## OH-terminated α-cristobalite SiO$_2$(101) with 4.9 single Si-OH groups per nm², band of the Si-O stretch of OH bonded to Si (mixed with the bend of OH bonded to Si; motion of the slab's own bonds; 6 modes per cell) at the reacting site before the step O-H* + SiMe3(NEt2) → O-SiMe2(NEt2)* + CH4, in-plane cell area of 1.6 nm²
PBEsol results
average interatomic distance in the bonds that stretch: 1.641 Å